First-principles data

formula; symmetry; case; theory; remark; formation energy [eV/atom]; observed
Sn₆C₅Ge; P3m1; -; rev-vdW-DF2; -; 0.76; -
Co₃Pd₃GeSi₂; P6̄; -; PBEsol; -; -0.47; -
ZrZnK₂O₄; F4̄3m; -; PBEsol; doubtful: it includes the strain energy of another functional's geometry; -1.99; -
TiHfY₂O₇; C2/m; C2/m-ordered, unlike-pair fraction 100%; WC; doubtful: it includes the strain energy of another functional's geometry; -3.47; -
Ni₃PdSiGe₃; Pm; -; optB86b-vdW; doubtful: it includes the strain energy of another functional's geometry; -0.37; -
GaSnSbS₄; I4̄m2; -; PBEsol; -; -0.33; -
CaMgPt6O8; Pm-3; -; PBE; -; -0.92; -
NbTi₃N₄; P4/mmm; -; SevenNet-l3i5 (machine-learned potential); -; -1.55; -
V₂Ti₂GeSi; P4mm; -; PBEsol; -; -0.68; -
Sn₃TiTe₈; P3̄m1; -; PET-MAD-S 1.6 (machine-learned potential); doubtful: it includes the strain energy of another functional's geometry; -0.26; -
Cs6MnSb3; P21/m; -; PBE; -; -0.31; -
Co₆ZrSi₂Ge₄; P6̄m2; -; MACE-MPA-0 (machine-learned potential); -; -0.42; -
GaAu; Cmmm; -; rSCAN; doubtful: it includes the strain energy of another functional's geometry; -0.08; -
Al₂ScGaO₆; Pmma; Pmma-ordered, unlike-pair fraction 33%; r²SCAN; -; -3.06; -
Fe₈Zn₃MnO₁₆; P4̄m2; -; PBE+U; -; -1.77; -
Al₃PAsSb; Imm2; -; revPBE; doubtful: it includes the strain energy of another functional's geometry; -0.39; -
Nb₄Ta₂Se₁₅; Cm; -; PBEsol; -; -0.48; -
ZnPbSe₂; P3m1; -; LDA; -; -0.42; -
VRuO₄; Cmmm; -; PBE; -; -1.69; -
alpha-Ta5Si3; I4/mcm; started as Fmmm; PBEsol; -; -0.67; formation enthalpy -74.7 kcal/mol (298 K)
ScInN2; P-3m1; -; r²SCAN; -; -1.05; -
MoWCrC₂; R3m; -; PET-OMat-S (machine-learned potential); -; 0.03; -
PbSnGe₂; P3m1; -; PBE; -; 0.17; -
Zn2HfGeO6; R3; -; r²SCAN; doubtful: it includes the strain energy of another functional's geometry; -2.28; -
PbSiCSn; R3m; -; LAK; doubtful: it includes the strain energy of another functional's geometry; 0.61; -
Ti4Mo2AlSn; R-3m; -; SevenNet-l3i5 (machine-learned potential); -; -0.30; -
TaTi3Si3Ge; Pm; -; optB86b-vdW; doubtful: it includes the strain energy of another functional's geometry; -0.63; -
SbScSe₂Te; R3m; -; LDA; -; -0.83; -
In₃P₂As; Cc; -; PBEsol+D3(BJ); doubtful: it includes the strain energy of another functional's geometry; -0.13; -
VSnS3Se; P3m1; -; PBEsol; doubtful: it includes the strain energy of another functional's geometry; -0.54; -
Na5LiSe6; Amm2; -; PET-OMat-S (machine-learned potential); doubtful; -0.82; -
TaSiC₂; R3m; -; r2SCAN+rVV10; doubtful: it includes the strain energy of another functional's geometry; -0.01; -